Computed values

Bi2MgS4 (space group C2/m)
functional: r2SCAN+rVV10
volume: 25.7 Å³ per atom

Si: the Si(001) surface with 1 N, 2 O and 2 H added, structure 2b728a
functional: PBEsol
E_rel (start = 0): -4.00 eV

arsenic-doped CdTe containing 25 mol% MgTe, with a dopant concentration of 10^17.5 cm⁻³, grown at 500 °C and anion share 0.4
functional: r2SCAN
remark: in holes, at the solubility limit
doping limit in cm⁻³ (log10): 17.48

(100) AcAlN2 surface (space group No. 14)
functional: r2SCAN+rVV10
surface energy: 0.95 J m-2

Na3AgO2 (space group Ibam)
functional: DFT (r2SCAN)
calculated energy band gap: 1.53 eV

HgTe (space group No. 154)
functional: r2SCAN+D4
net magnetic moment μ: 0.00 μ_B/atom

(10-14) ilmenite-type CuVO3 surface (space group No. 148)
functional: r2SCAN+rVV10
surface energy: 0.84 J m-2

CdGaAlTe4 (space group I-4)
functional: hybrid DFT (HSE06)
calculated E_g (direct): 1.62 eV

BaTa2O3(AsO4)2 (space group No. 8)
functional: DFT (r2SCAN)
ΔE_f: -2.45 eV atom⁻¹

HfGeN2 (space group No. 160)
functional: hybrid DFT (HSE06)
calculated E_g (direct): 2.61 eV

Al2O3: α-Al2O3 with 1 N added and 3 O removed, in charge state +1, structure f6ee39
functional: DFT (r2SCAN)
E_rel (start = 0): -0.26 eV

ZnSe, doped with 10^16 cm⁻³ Li, grown at 780 °C with anion share 1 and 10^−1 bar of hydrogen, annealed at 500 °C
functional: r2SCAN
common logarithm of the number of holes per cubic centimeter: 17.38
log10 concentration at the solubility limit (at./cm³): 20.11
supersaturation of the dopant: -1.29 eV

LaAl6 (space group No. 65)
functional: DFT (PBEsol)
crystallographic density D_x: 3.64 g/cm³
DOS at E_F: 0.53 per eV per atom

LaRuSi (space group No. 129)
functional: r2SCAN+rVV10
ΔE_f: -0.84 eV atom⁻¹

UMoO6 (space group No. 11)
functional: hybrid DFT (HSE06)
calculated energy band gap: 2.23 eV

CoRh3P2 (space group No. 115)
functional: DFT (r2SCAN)
net magnetic moment μ: 0.00 μ_B/atom